{"formula": "Cu3Sn", "sg": "Cmcm", "xc": "r2SCAN", "abs. cross section per particle volume (small sphere in water, 400–700 nm) [μm²/μm³]": 14, "abs. cross section per particle volume (small sphere in water, 700–1350 nm) [μm²/μm³]": 5.6}
{"formula": "CaLaCu10", "sg": "Pmmm, No. 47", "xc": "r2SCAN", "abs. cross section per particle volume (small sphere in water, 400–700 nm) [μm²/μm³]": 25, "abs. cross section per particle volume (small sphere in water, 700–1350 nm) [μm²/μm³]": 3.6}
{"formula": "HgSn3SbAs", "sg": "P21/m, No. 11", "xc": "r2SCAN+rVV10", "abs. cross section per particle volume (small sphere in water, 400–700 nm) [μm²/μm³]": 7.1, "abs. cross section per particle volume (small sphere in water, 700–1350 nm) [μm²/μm³]": 1.7}
{"formula": "ZrAuB", "sg": "Cmcm", "xc": "r2SCAN", "abs. cross section per particle volume (small sphere in water, 400–700 nm) [μm²/μm³]": 13, "abs. cross section per particle volume (small sphere in water, 700–1350 nm) [μm²/μm³]": 5.3}
{"formula": "Nb2Ni12P7", "sg": "P-6, No. 174", "xc": "r2SCAN", "abs. cross section per particle volume (small sphere in water, 400–700 nm) [μm²/μm³]": 14, "abs. cross section per particle volume (small sphere in water, 700–1350 nm) [μm²/μm³]": 4.7}
{"formula": "YbNi4Tl", "sg": "F-43m", "xc": "r2SCAN", "abs. cross section per particle volume (small sphere in water, 400–700 nm) [μm²/μm³]": 21, "abs. cross section per particle volume (small sphere in water, 700–1350 nm) [μm²/μm³]": 4.0}
{"formula": "BaAg2In", "sg": "R-3m", "xc": "r2SCAN", "abs. cross section per particle volume (small sphere in water, 400–700 nm) [μm²/μm³]": 36, "abs. cross section per particle volume (small sphere in water, 700–1350 nm) [μm²/μm³]": 5.6}
{"formula": "Sr2AgZn5", "sg": "Cmcm, No. 63", "xc": "r2SCAN", "abs. cross section per particle volume (small sphere in water, 400–700 nm) [μm²/μm³]": 22, "abs. cross section per particle volume (small sphere in water, 700–1350 nm) [μm²/μm³]": 3.6}
{"formula": "Sc4RhAgAu2", "sg": "R-3m", "xc": "r2SCAN", "abs. cross section per particle volume (small sphere in water, 400–700 nm) [μm²/μm³]": 26, "abs. cross section per particle volume (small sphere in water, 700–1350 nm) [μm²/μm³]": 7.9}
{"formula": "La2Pt4InSn", "sg": "P-3m1, No. 164", "xc": "r2SCAN", "abs. cross section per particle volume (small sphere in water, 400–700 nm) [μm²/μm³]": 22, "abs. cross section per particle volume (small sphere in water, 700–1350 nm) [μm²/μm³]": 6.1}
{"formula": "Sr2CaZn2Ge2", "sg": "R-3m, No. 166", "xc": "r2SCAN+rVV10", "abs. cross section per particle volume (small sphere in water, 400–700 nm) [μm²/μm³]": 19, "abs. cross section per particle volume (small sphere in water, 700–1350 nm) [μm²/μm³]": 5.6}
{"formula": "ZrCuSi2", "sg": "I4/mmm, No. 139", "xc": "r2SCAN", "abs. cross section per particle volume (small sphere in water, 400–700 nm) [μm²/μm³]": 12, "abs. cross section per particle volume (small sphere in water, 700–1350 nm) [μm²/μm³]": 4.6}
{"formula": "MgZnIn2", "sg": "R-3m, No. 166", "xc": "r2SCAN", "abs. cross section per particle volume (small sphere in water, 400–700 nm) [μm²/μm³]": 4.8, "abs. cross section per particle volume (small sphere in water, 700–1350 nm) [μm²/μm³]": 1.8}
{"formula": "Sn3TeSe2", "sg": "Immm, No. 71", "xc": "r2SCAN+rVV10", "abs. cross section per particle volume (small sphere in water, 400–700 nm) [μm²/μm³]": 8.7, "abs. cross section per particle volume (small sphere in water, 700–1350 nm) [μm²/μm³]": 2.0}
{"formula": "CdBiSb", "sg": "P1, No. 1", "xc": "r2SCAN+rVV10", "abs. cross section per particle volume (small sphere in water, 400–700 nm) [μm²/μm³]": 9.9, "abs. cross section per particle volume (small sphere in water, 700–1350 nm) [μm²/μm³]": 2.5}
{"formula": "CaLaNi6Pd2B2", "sg": "P6/mmm", "xc": "r2SCAN", "abs. cross section per particle volume (small sphere in water, 400–700 nm) [μm²/μm³]": 16, "abs. cross section per particle volume (small sphere in water, 700–1350 nm) [μm²/μm³]": 5.0}
{"formula": "Ag8P", "sg": "I4/mmm, No. 139", "xc": "r2SCAN", "abs. cross section per particle volume (small sphere in water, 400–700 nm) [μm²/μm³]": 23, "abs. cross section per particle volume (small sphere in water, 700–1350 nm) [μm²/μm³]": 3.1}
{"formula": "SrMgAu2Ge2", "sg": "P-3m1, No. 164", "xc": "r2SCAN", "abs. cross section per particle volume (small sphere in water, 400–700 nm) [μm²/μm³]": 17, "abs. cross section per particle volume (small sphere in water, 700–1350 nm) [μm²/μm³]": 7.1}
{"formula": "SrRhBN", "sg": "P4/nmm, No. 129", "xc": "r2SCAN", "abs. cross section per particle volume (small sphere in water, 400–700 nm) [μm²/μm³]": 31, "abs. cross section per particle volume (small sphere in water, 700–1350 nm) [μm²/μm³]": 7.5}
{"formula": "CaCuSi3", "sg": "I4mm, No. 107", "xc": "r2SCAN", "abs. cross section per particle volume (small sphere in water, 400–700 nm) [μm²/μm³]": 9.2, "abs. cross section per particle volume (small sphere in water, 700–1350 nm) [μm²/μm³]": 4.4}
{"formula": "maucherite Ni11As8", "xc": "r2SCAN", "abs. cross section per particle volume (small sphere in water, 400–700 nm) [μm²/μm³]": 17, "abs. cross section per particle volume (small sphere in water, 700–1350 nm) [μm²/μm³]": 4.5}
{"formula": "CuNi3Se8", "sg": "C2/m", "xc": "r2SCAN", "abs. cross section per particle volume (small sphere in water, 400–700 nm) [μm²/μm³]": 20, "abs. cross section per particle volume (small sphere in water, 700–1350 nm) [μm²/μm³]": 4.5}
{"formula": "Mg2RhZn", "sg": "Pm, No. 6", "xc": "r2SCAN", "abs. cross section per particle volume (small sphere in water, 400–700 nm) [μm²/μm³]": 18, "abs. cross section per particle volume (small sphere in water, 700–1350 nm) [μm²/μm³]": 5.7}
{"formula": "HfRu2Zn", "sg": "P4/mmm, No. 123", "xc": "r2SCAN", "abs. cross section per particle volume (small sphere in water, 400–700 nm) [μm²/μm³]": 12, "abs. cross section per particle volume (small sphere in water, 700–1350 nm) [μm²/μm³]": 7.8}